DFT results

crystal & case & method & remark & activation barrier (from the adsorbed state) [eV] & transition-state energy (relative to the separated reactants) [eV] & reverse barrier (from the adsorbed products) [eV] \\
\hline
α-cristobalite SiO₂(101) surface with 4.9 single silanol groups/nm² & reaction O-AlMeCl* + H2O2 → O-AlCl(OOH)* + CH4 (co-reactant's ligand exchange; following O-H* + AlMe2Cl → O-AlMeCl* + CH4; the grafted Al is bonded to one O and one OH of the surface), 1.63 nm² cell & HSE06-D3(BJ)//r2SCAN+rVV10 & r2SCAN+rVV10 missed its lab check on barriers & 1.13 & 0.29 & 1.84 \\